Calculated properties

* Cu in Fm-3m, kink in the B step (close-packed, with a triangular microfacet) on the (111) surface, unreconstructed, from the vicinal (13 15 7) surface with kinks 8.8 Å apart and terraces 7.3 Å wide: LDA on rescaled PBEsol geometries (remark: the same calculation in r2SCAN+rVV10 missed its lab check; not converged with the slab's thickness or the k-mesh) energy cost of forming a single kink 162 meV, average thermal kink spacing estimated at 25 °C for non-interacting kinks 68 nm, average thermal kink spacing estimated at 200 °C for non-interacting kinks 6.9 nm, average thermal kink spacing estimated at 400 °C for non-interacting kinks 2.3 nm
* rhodium in Fm-3m, step-edge kink (close-packed B step with triangular microfacets) on the (111) facet, calculated on vicinal (13 15 7) with 7.7 Å wide terraces and a kink–kink distance of 9.3 Å, no reconstruction: RPBE on rescaled PBEsol geometries (remark: the same calculation in r2SCAN+rVV10 missed its lab check) energy cost of forming a single kink 233 meV, average thermal kink spacing estimated at 25 °C for non-interacting kinks 1200 nm, average thermal kink spacing estimated at 200 °C for non-interacting kinks 41 nm, average thermal kink spacing estimated at 400 °C for non-interacting kinks 7.7 nm
* ruthenium in P63/mmc, step kink (close-packed steps, A/B alternating) on the (0001) surface, unreconstructed, from vicinal (-1 4 -3 25), kink spacing 9.4 Å, terrace width 8.3 Å, averaged over A and B steps: DFT (PBEsol) (remark: the same calculation in r2SCAN+rVV10 missed its lab check) energy cost of forming a single kink 325 meV, average thermal kink spacing estimated at 25 °C for non-interacting kinks 42000 nm, average thermal kink spacing estimated at 200 °C for non-interacting kinks 390 nm, average thermal kink spacing estimated at 400 °C for non-interacting kinks 37 nm
* iridium in Fm-3m, step-edge kink (close-packed B step with triangular microfacets) on the (111) facet, calculated on vicinal (9 11 5) with 7.8 Å wide terraces and a kink–kink distance of 6.8 Å, no reconstruction: RPBE on rescaled PBEsol geometries (remark: the same calculation in r2SCAN+rVV10 missed its lab check; not converged with the slab's thickness or the k-mesh) energy cost of forming a single kink 307 meV, average thermal kink spacing estimated at 25 °C for non-interacting kinks 21000 nm, average thermal kink spacing estimated at 200 °C for non-interacting kinks 250 nm, average thermal kink spacing estimated at 400 °C for non-interacting kinks 27 nm
* tungsten in Im-3m, kink in a ledge lying along [001] on the (110) surface plane, calculated on vicinal (10 5 -1) with 6.7 Å wide terraces and a kink–kink distance of 7.9 Å, no reconstruction: DFT (PBEsol) (remark: the same calculation in r2SCAN+rVV10 missed its lab check; negative in at least one functional, perhaps from numerical error or the kinks' interaction) energy cost of forming a single kink -31 meV
* silver in Fm-3m, kink in a ledge lying along [011] on the (100) surface plane, calculated on vicinal (29 -5 3) with 10.4 Å wide terraces and a kink–kink distance of 11.5 Å, no reconstruction: r2SCAN+rVV10 on rescaled PBEsol geometries (remark: this method missed its lab check; not converged with the slab's thickness or the k-mesh) energy cost of forming a single kink 103 meV, average thermal kink spacing estimated at 25 °C for non-interacting kinks 8.3 nm, average thermal kink spacing estimated at 200 °C for non-interacting kinks 2.1 nm, average thermal kink spacing estimated at 400 °C for non-interacting kinks 1.1 nm
* platinum in Fm-3m, kink in the {100}-microfaceted close-packed step (A step) on the (111) surface, from the unreconstructed (15 13 23) vicinal surface, kink spacing 12.5 Å, terrace width 9.1 Å: r2SCAN+rVV10 on rescaled PBEsol geometries (remark: this method missed its lab check; not converged with the slab's thickness or the k-mesh) energy cost of forming a single kink 181 meV, average thermal kink spacing estimated at 25 °C for non-interacting kinks 160 nm, average thermal kink spacing estimated at 200 °C for non-interacting kinks 12 nm, average thermal kink spacing estimated at 400 °C for non-interacting kinks 3.4 nm
* nickel in Fm-3m, kink in a ledge lying along [011] on the (100) surface plane, calculated on vicinal (11 -2 1) with 9.0 Å wide terraces and a kink–kink distance of 7.3 Å, no reconstruction: DFT (PBEsol) (remark: the same calculation in r2SCAN+rVV10 missed its lab check) energy cost of forming a single kink 188 meV, average thermal kink spacing estimated at 25 °C for non-interacting kinks 190 nm, average thermal kink spacing estimated at 200 °C for non-interacting kinks 13 nm, average thermal kink spacing estimated at 400 °C for non-interacting kinks 3.4 nm